Simulation summary

CrFeCoSi [#216] was studied in DFT-PBEsol, where its unit-cell edge length a equals 5.545 Å, its ρ<sub>calc</sub> equals 7.592 g cm⁻³ and its mean NN distance equals 2.401 Å.